amorphous InZnO_x (In/Zn = 2/1), In atom (bonded to 6 O; 3.82 Å from the defect) at an O vacancy (charge +2; the missing O was bonded to 3 In and 1 Zn; nearest metals In at 2.0 Å, Zn at 2.4 Å, In at 2.5 Å, In at 2.6 Å and Zn at 3.2 Å) by HSE06 on r2SCAN geometries (remark: such values missed their lab check, which had only other elements; a learned potential made the glass) -> ¹¹⁵In quadrupolar coupling constant C_Q -188 MHz
amorphous InGaO_x (In/Ga = 2/1), In atom (bonded to 5 O; to 6 O without the defect; 2.90 Å from the defect) at an O vacancy holding one H (charge -1; as H on metal; the missing O was bonded to 1 In and 2 Ga; nearest metals Ga at 1.7 Å, Ga at 1.9 Å, In at 1.9 Å, In at 3.2 Å and In at 3.3 Å) by LAK on r2SCAN geometries (remark: such values missed their lab check, which had only other elements; a learned potential made the glass; it may ionize in a larger cell; metals trap two of the electrons, and in HSE06 such forms are almost never as stable as charge +1; the sign means little, as η is near 1) -> ¹¹⁵In quadrupolar coupling constant C_Q 223 MHz
amorphous InGaZnO_x (In/Ga/Zn molar ratio 10/1/1), In atom (bonded to 5 O and 1 H; to 5 O without the defect; 2.08 Å from the defect) at an O vacancy holding two H (charge 0; as two H on metals; the missing O was bonded to 2 Ga and 1 Zn; nearest metals Ga at 1.6 Å, Ga at 2.1 Å, Zn at 2.1 Å, Ga at 3.2 Å and In at 3.5 Å) by LAK on r2SCAN geometries (remark: such values missed their lab check, which had only other elements; a learned potential made the glass; includes a lasting rearrangement of the glass) -> ¹¹⁵In quadrupolar coupling constant C_Q -225 MHz